bare Si(100), with buckled dimers (p(2×2)), Cl atom (bonded to Si of the surface; one of 3 alike) of reacted NbCl5 (split into Cl2Nb (on Si) and 3 × Cl (on Si)), coverage 0.85 per nm² / r2SCAN+rVV10 (remark: other products may be lower) / bond length Cl-Si (to the surface) 2.07 Å / height above the adsorbate-free surface's top heavy atom 1.5 Å
reactant complex of the gas-phase reaction Ru(cymene) + Si(OH)4 → RuH(OSi(OH)3)(cymene), triplet; second reactant: a molecular model of a silanol, in a model with no Si-H; surface modeled: silica; cymene: p-cymene / PBE0-D3(BJ)//ωB97X-D3(BJ) (ωB97X-V for some structures) (remark: not checked against measurements) / enthalpy at 298 K relative to the separated reactants -72.2 kJ/mol
Zn at the coincidence interface of Cu(111) with Ti-terminated TiN(111), one solute atom per 0.66 nm², matched at 4:3 surface cells, rotated by 30°, TiN strained by -2.4% and -2.4% / r2SCAN (remark: not checked against measurements; an idealized interface, with no sites tried inside the TiN) / segregation energy from a substitutional site in bulk Cu (negative if bound) (most stable site) -0.08 eV
Br/β-Mo2N(001) (atomic adlayer, Mo/N-terminated substrate), lateral cell area: 1.08 nm² / RPBE//rev-vdW-DF2 (remark: not checked against measurements) / mean formation energy per adsorbate (8.3 per nm², against Br2(g)) -1.50 eV / mean formation energy per adsorbate (9.3 per nm², against Br2(g)) -1.36 eV / mean formation energy per adsorbate (11.1 per nm², against Br2(g)) -0.89 eV
gaseous BeMe, name: methylberyllium / ωB97M-V//ωB97X-D3(BJ) / Be 2s share of the orbital emptied by vertical ionization 67 % / C 2p share of the orbital emptied by vertical ionization 10 % / C 2s share of the orbital emptied by vertical ionization 5 % / share of the orbital emptied by vertical ionization that lies outside the free atoms' occupied shells 18 % / root-mean-square radius of the orbital emptied by vertical ionization 1.6 Å
clean Ru(0001) surface, reaction HfCl4 → HfCl3* + Cl* at a full inhibitor layer of 1,2,4-triazole (bound by triazole → C2H3N3*; 3.8 per nm²), slab cell with a surface area of 1.57 nm² / optB88-vdW//r2SCAN+rVV10 (remark: not checked against measurements; the inhibitors move aside, over an unknown barrier) / reaction energy (from the separated reactants to the adsorbed products) -2.05 eV
the reaction CCHCHCCHC* → CCHCHC* + CHC* on Rh(111) / r2SCAN+rVV10//rev-vdW-DF2 (remark: not checked against measurements; the slab's lower magnetic state isn't used) / reaction energy (each species adsorbed separately) 0.19 eV
the aqueous cleavage of the Si-Si bond of Si(SiH3)3-SiH3 (a cluster model of silicon) by F⁻, 3 further explicit waters, etchant at 1 mol/L, direct path with no adduct / ωB97M-V/C-PCM//B3LYP-D4 (remark: this method missed its lab check) / Gibbs energy barrier at 25 °C (largest rise from the reactants or any minimum reached first) 126.9 kJ/mol / log10 of the Eyring rate per bond in s⁻¹ (25 °C, 1 mol/L of etchant) -9.4
bare RuAl(110), C atom (in C4O4W; bonded to O and W; one of 3 alike) of reacted W(CO)6 (split into C4O4W (on Al and Ru) and 2 × CO (on Ru)), coverage 1.00 per nm² / r2SCAN+rVV10 (remark: other products may be lower) / bond length C-O 1.19 Å / bond length C-W 1.90 Å / height above the adsorbate-free surface's top heavy atom 2.4 Å
a-HfO2/a-In2O3 stack, O vacancy with added NH (charge +2; 1.3 Å into the amorphous In2O3 from the interface; nearest its centre are H at 0.5 Å, N at 0.5 Å and O at 1.6 Å) in a stack / PBEsol on HSE06 geometries (remark: atoms' shifts narrowly missed their lab check; one small model of the interface; includes a wider rearrangement of the stack) / initial-state O 1s binding-energy shift caused by the defect (one atom 1.6 Å from the defect's centre) 1.75 eV / initial-state In 3d binding-energy shift caused by the defect (one atom 2.4 Å from the defect's centre, the lower in value of 2 sorts there) 0.25 eV / initial-state In 3d binding-energy shift caused by the defect (one atom 2.4 Å from the defect's centre, the higher in value of 2 sorts there) 0.34 eV / initial-state O 1s binding-energy shift caused by the defect (one atom 2.5 Å from the defect's centre) 0.10 eV / initial-state O 1s binding-energy shift caused by the defect (one atom 2.8 Å from the defect's centre, the lower in value of 2 sorts there) 0.03 eV / initial-state O 1s binding-energy shift caused by the defect (one atom 2.8 Å from the defect's centre, the higher in value of 2 sorts there) 0.55 eV
gas-phase dissociation AlH(OEt)⁻ → AlH + OEt⁻ / ωB97M-V//ωB97X-D3(BJ) (remark: not checked against measurements) / dissociation energy at 0 K 2.90 eV
gas-phase DEA reaction VOCl2 + e⁻ → VOCl + Cl⁻ / r2SCAN-D4//ωB97X-D3(BJ) (remark: not checked against measurements) / thermochemical threshold energy at 0 K 0.96 eV
I atom transfer from adsorbed AlHI2 to the Al-terminated θ-CuAl2(001) surface, leaving AlHI* / optB88-vdW//rev-vdW-DF2 (remark: this method puts whole depositions too far uphill) / reaction energy (each species adsorbed separately) 0.09 eV
amorphous GaZnO_x (Ga/Zn = 1/2), Zn atom (neighbours O at 1.86, 1.93 and 1.94 Å; nearest metal Ga at 2.84 Å; 2.45 Å from the defect) at an O vacancy (charge +1; the missing O was bonded to 4 Zn; nearest metals Zn at 1.8 Å, Zn at 2.4 Å, Zn at 2.5 Å, Zn at 2.5 Å and Ga at 3.2 Å) / LAK on r2SCAN geometries (remark: a learned potential made the glass; this form is never the stable one in HSE06) / net s spin on the atom (in its PAW sphere) 0.004 electrons / net p spin on the atom (in its PAW sphere) 0.006 electrons / net d spin on the atom (in its PAW sphere) 0.006 electrons
short-circuited SrIrO3/PbZr0.5Ti0.5O3/SrIrO3 (001) capacitor with a tetragonal P4mm film and IrO2-terminated electrodes, 17 cation planes thick, ending in PbO, ordered alloy, cubic perovskite SrIrO3 strained to fit the film, abrupt single-domain model / TASK on r2SCAN+rVV10 geometries (remark: not checked against measurements; sensitive to spin) / out-of-plane electric field in the film (negative if it opposes the polarization) -4.1 MV/cm
zinc-blende AlP (space group F-43m), Cu on Al's site, charge -2, no free-carrier scattering, 1e20 defects/cm³ / HSE06 (partly with r2SCAN force constants) + T-matrix and Boltzmann transport (remark: the same calculation in r2SCAN missed its lab check on dopants that give free carriers; the defect's scattering is probably a little low) / lattice thermal conductivity at 300 K (with only the defect's force-constant change) 73.3 W/(m K)
CCCC adsorbed on Si-terminated NbSi2(10-12) / rev-vdW-DF2 / shortest bond from adsorbate C to surface Si 1.81 Å / shortest bond from adsorbate C to surface Nb 2.24 Å / longest C-C bond length within the adsorbate 1.48 Å
the gas-phase reaction Zn(NEtMe)2 + NH3 → Zn(NH2)(NEtMe) + HNEtMe / transition-state theory on PBE0-D3(BJ) (remark: not checked against measurements; the saddle lies below the separated products; the barrier from the reactants' complex may be much higher) / log10 of the rate per molecule in s⁻¹ under 100 Pa of the co-reactant (200 °C) 2.4 / log10 of the rate per molecule in s⁻¹ under 100 Pa of the co-reactant (300 °C) 2.4 / log10 of the rate per molecule in s⁻¹ under 100 Pa of the co-reactant (400 °C) 2.4
(2×1)-reconstructed Si0.5Ge0.5(100) surface with each dimer atom terminated by one hydrogen atom, etch step (*Si)Si(OH)3 + H2O(g) → *SiH + Si(OH)4(g) (H2O breaking the last Si-Si back bond; once the site has reacted with 2 H2O), on the Si atom starting with three Si–O bonds (1.63, 1.64, 1.65 Å) and one Si–Si bond (2.36 Å), rupture of the 2.36 Å bond, 1.22 nm² per cell / transition-state theory on RPBE//r2SCAN+rVV10 (remark: r2SCAN+rVV10 missed its lab check on barriers; one random arrangement of the alloy) / log10 of the rate of crossing the barrier in s⁻¹ (from the gas at 1 Torr, per free site, 25 °C) -20.6 / log10 of the rate of crossing the barrier in s⁻¹ (from the gas at 1 Torr, per free site, 250 °C) -11.1 / log10 of the rate of crossing the barrier in s⁻¹ (from the gas at 1 Torr, per free site, 600 °C) -6.0
amorphous Al2O3 with 7.2 OH per nm², O atom (bonded to C) of intact adsorbed RuCpEt(CO)2, coverage 0.90 per nm² / r2SCAN ΔSCF on r2SCAN+rVV10 geometries (remark: its lab check passed, but had no case like this; one small patch, and a learned potential made the glass; the surface is metastable, as it has a lower form) / core-level O 1s binding energy (from the vacuum level of the adsorbate-free surface, calibrated to one measured line) 538.77 eV / core-level O 1s binding-energy shift (relative to the substrate's own line) 2.74 eV / initial-state part of the O 1s shift (relative to the substrate's own line) 2.84 eV / final-state (screening) part of the O 1s shift (relative to the substrate's own line) -0.10 eV
extra aluminum atom in fluorosilicate glass (SiOF) with F content of 7%, defect charge 0, energetically preferred site of each cell, arithmetic mean over cells / PBEsol on r2SCAN geometries (remark: not checked against measurements; the glass is a bond-switching model) / solution energy (against bulk Al) 2.30 eV / solution energy (against a free Al atom) -1.51 eV
Si-N bond breaking by acid hydrolysis (H3O⁺ in water, Si3N4 cluster model Si(NH2)2F-NH2), explicit solvation by 3 further H2O, 1 mol dm⁻³ etchant, by an associative mechanism / ωB97M-V/SMD//B3LYP-D4 (remark: this method missed its lab check) / electronic energy of the product complex relative to the separated reactants -212.3 kJ/mol
gaseous Cl2⁻, doublet, anion of: chlorine / ωB97X-D3(BJ) / Hirshfeld charge on each Cl atom -0.50 e / Hirshfeld spin population on each Cl atom 0.50
amorphous Si2N2O, reaction Si-O + HF → Si-F + H-O of one molecule with one Si-O bond, at one 1.64 Å bond picked as typical, with the attacked Si bonded to 1 O and 3 N, and the leaving O to 2 Si at an angle of 122° to the bond / PBE0-D3(BJ) on r2SCAN+rVV10 geometries (remark: a learned potential made the glass) / computed gap of the cell at Γ (before the molecule comes) 5.91 eV / computed gap of the cell at Γ (with the molecule beside it, before it reacts) 5.91 eV